Computed values

Within hybrid DFT (HSE06), monoclinic Mn3IBr7 (space group Cm, #8) is found to have a largest unsigned sphere-projected magnetic moment among manganese sites of 4.33 μB and a largest unsigned sphere-projected magnetic moment among bromine sites of 0.11 μB.
Within DFT (r2SCAN), orthorhombic TiAuSi2 (space group Cmcm, #63) is found to have a number of 3d electrons per titanium atom in filled states of 3.1, a centre of gravity of the occupied Ti 3d states with respect to the Fermi energy of -1.92 eV, a number of 5d electrons per gold atom in filled states of 9.5, a centre of gravity of the occupied Au 5d states with respect to the Fermi energy of -5.97 eV, a number of 3p electrons per silicon atom in filled states of 3.0 and a centre of gravity of the occupied Si 3p states with respect to the Fermi energy of -4.33 eV.